Simulation summary

## orthorhombic Rb2ZrS3 (space group No. 63), gap: HSE06, wavelength: 589, thickness: 500
r2SCAN+rVV10 with independent particles and HSE06's gap, where absorption reaches 1 per μm results
photon energy at which absorption reaches 1 per μm: 2.65 eV

## rhombohedral titanium disulphide (space group No. 166)
an independent-particle absorption spectrum (r2SCAN+D4, shifted to HSE06's gap) results
remark: by direct transitions alone, 0.48 eV above the indirect gap
photon energy at which absorption reaches 1 per μm: 1.16 eV

## rhombohedral Ba2PCl (space group No. 166)
an independent-particle absorption spectrum (r2SCAN, shifted to HSE06's gap) results
photon energy at which absorption reaches 1 per μm: 1.91 eV
electronic permittivity by independent particles: 5.20
spread of the onset of absorption between polarisations: 0.10 eV
calculated height of the onset of absorption above the band gap: 0.01 eV

## tetragonal K2HgF2 (space group No. 139)
r2SCAN+rVV10 with independent particles and HSE06's gap, where absorption reaches 1 per μm results
remark: by direct transitions alone, 1.79 eV above the indirect gap
photon energy at which absorption reaches 1 per μm: 3.05 eV

## cubic LiLuC (space group No. 216)
r2SCAN+D4 with independent particles and r2SCAN+D4's gap, where absorption reaches 1 per μm results
photon energy at which absorption reaches 1 per μm: 1.07 eV

## hexagonal tripotassium arsenide (space group No. 194)
an independent-particle absorption spectrum (r2SCAN, shifted to HSE06's gap) results
remark: by direct transitions alone, 0.13 eV above the indirect gap
photon energy at which absorption reaches 1 per μm: 0.83 eV

## tetragonal caesium tin iodide (space group No. 127)
r2SCAN+rVV10 with independent particles and HSE06's gap, where absorption reaches 1 per μm results
photon energy at which absorption reaches 1 per μm: 0.87 eV

## rhombohedral magnesium indium selenide (space group No. 166)
r2SCAN+rVV10 with independent particles and HSE06's gap, where absorption reaches 1 per μm results
remark: 0.63 eV above the gap
photon energy at which absorption reaches 1 per μm: 1.92 eV

## monoclinic Sr2Sb2O2Se3 (space group No. 12)
r2SCAN+rVV10 with independent particles and HSE06's gap, where absorption reaches 1 per μm results
remark: by direct transitions alone, 0.14 eV above the indirect gap
photon energy at which absorption reaches 1 per μm: 1.26 eV

## rhombohedral Na4CaP2 (space group No. 166)
r2SCAN+rVV10 with independent particles and r2SCAN+rVV10's gap, where absorption reaches 1 per μm results
remark: by direct transitions alone, 0.13 eV above the indirect gap
photon energy at which absorption reaches 1 per μm: 1.62 eV

## tetragonal CsInTe2 (space group No. 140), gap: HSE06, wavelength: 589, thickness: 500
r2SCAN+rVV10 with independent particles and HSE06's gap, where absorption reaches 1 per μm results
remark: by direct transitions alone, 0.80 eV above the indirect gap
photon energy at which absorption reaches 1 per μm: 2.73 eV

## SbI (space group C2/m)
an independent-particle absorption spectrum (r2SCAN, shifted to HSE06's gap) results
photon energy at which absorption reaches 1 per μm: 1.34 eV
electronic permittivity by independent particles: 10.10
calculated height of the onset of absorption above the band gap: 0.03 eV

## orthorhombic GaTeI (space group No. 58), gap: own, wavelength: 2000, thickness: 500
r2SCAN+rVV10 with independent particles and r2SCAN+rVV10's gap, where absorption reaches 1 per μm results
photon energy at which absorption reaches 1 per μm: 2.03 eV

## tetragonal Sr2SiAs2F2 (space group No. 115)
r2SCAN+rVV10 with independent particles and r2SCAN+rVV10's gap, where absorption reaches 1 per μm results
remark: by direct transitions alone, 0.27 eV above the indirect gap
photon energy at which absorption reaches 1 per μm: 0.52 eV

## orthorhombic Cs2Te3 (space group No. 36)
r2SCAN+rVV10 with independent particles and HSE06's gap, where absorption reaches 1 per μm results
remark: by direct transitions alone, 0.10 eV above the indirect gap
photon energy at which absorption reaches 1 per μm: 1.27 eV

## hexagonal InGaSeS (space group No. 187)
r2SCAN+rVV10 with independent particles and HSE06's gap, where absorption reaches 1 per μm results
photon energy at which absorption reaches 1 per μm: 1.71 eV

## orthorhombic BaSbO2Cl (space group No. 63)
an independent-particle absorption spectrum (r2SCAN, shifted to HSE06's gap) results
photon energy at which absorption reaches 1 per μm: 4.68 eV
electronic permittivity by independent particles: 3.80
Abbe number: 29.2
spread of the onset of absorption between polarisations: 0.71 eV
birefringence at 350 nm: 0.132
refractive index at 350 nm: 2.11

## MoSeBr (space group F-43m)
an independent-particle absorption spectrum (r2SCAN, shifted to HSE06's gap) results
photon energy at which absorption reaches 1 per μm: 2.04 eV
electronic permittivity by independent particles: 9.73
spread of the onset of absorption between polarisations: 0.00 eV
calculated height of the onset of absorption above the band gap: 0.31 eV

## K2P3 (space group Fmmm)
r2SCAN+rVV10 with independent particles and r2SCAN+rVV10's gap, where absorption reaches 1 per μm results
photon energy at which absorption reaches 1 per μm: 1.29 eV

## monoclinic scandium carbodiimide (space group No. 12), gap: own, wavelength: 589, thickness: 500
r2SCAN with independent particles and r2SCAN's gap, where absorption reaches 1 per μm results
remark: by direct transitions alone, 0.32 eV above the indirect gap
photon energy at which absorption reaches 1 per μm: 3.45 eV

## rhombohedral SnP2Se6 (space group No. 146)
an independent-particle absorption spectrum (r2SCAN, shifted to HSE06's gap) results
remark: by direct transitions alone, 0.27 eV above the indirect gap
photon energy at which absorption reaches 1 per μm: 1.44 eV

## orthorhombic NaCa3SnSb (space group No. 31), gap: G0W0, wavelength: 700, thickness: 500
r2SCAN with independent particles and G0W0's gap, where absorption reaches 1 per μm results
remark: by direct transitions alone, 0.05 eV above the indirect gap
photon energy at which absorption reaches 1 per μm: 1.44 eV

## orthorhombic CsHgSbSe3 (space group No. 63), gap: own, wavelength: 2000, thickness: 500
r2SCAN+rVV10 with independent particles and r2SCAN+rVV10's gap, where absorption reaches 1 per μm results
remark: by direct transitions alone, 0.16 eV above the indirect gap
photon energy at which absorption reaches 1 per μm: 0.82 eV

## cubic LiScIn2Br6 (space group No. 225)
r2SCAN+rVV10 with independent particles and HSE06's gap, where absorption reaches 1 per μm results
remark: by direct transitions alone, 0.21 eV above the indirect gap
photon energy at which absorption reaches 1 per μm: 4.17 eV

## trigonal InGa3SeS3 (space group No. 156)
r2SCAN with independent particles and rev-vdW-DF2's gap, where absorption reaches 1 per μm results
photon energy at which absorption reaches 1 per μm: 1.36 eV

## tetragonal Cs2TeI2Cl4 (space group No. 139)
r2SCAN+rVV10 with independent particles and HSE06's gap, where absorption reaches 1 per μm results
remark: by direct transitions alone, 0.25 eV above the indirect gap
photon energy at which absorption reaches 1 per μm: 2.45 eV

## orthorhombic NaB5C (space group No. 62)
r2SCAN+rVV10 with independent particles and HSE06's gap, where absorption reaches 1 per μm results
remark: 1.12 eV above the gap
photon energy at which absorption reaches 1 per μm: 3.43 eV

## orthorhombic WMoSe4 (space group No. 51)
r2SCAN+D4 with independent particles and r2SCAN+D4's gap, where absorption reaches 1 per μm results
remark: by direct transitions alone, 0.45 eV above the indirect gap
photon energy at which absorption reaches 1 per μm: 1.49 eV

## hexagonal BaSrTh2N4 (space group No. 187), gap: HSE06, wavelength: 589, thickness: 500
r2SCAN+rVV10 with independent particles and HSE06's gap, where absorption reaches 1 per μm results
remark: by direct transitions alone, 0.24 eV above the indirect gap
photon energy at which absorption reaches 1 per μm: 1.73 eV

## HgNbO3 (space group P21/c)
r2SCAN with independent particles and HSE06's gap, where absorption reaches 1 per μm results
remark: by direct transitions alone, 0.69 eV above the indirect gap
photon energy at which absorption reaches 1 per μm: 3.26 eV

## trigonal CsGeSiH (space group No. 156)
r2SCAN with independent particles and r2SCAN's gap, where absorption reaches 1 per μm results
photon energy at which absorption reaches 1 per μm: 1.62 eV

## orthorhombic aluminum oxide iodide (space group No. 29), gap: G0W0, wavelength: 230, thickness: 500
r2SCAN+rVV10 with independent particles and G0W0's gap, where absorption reaches 1 per μm results
photon energy at which absorption reaches 1 per μm: 4.59 eV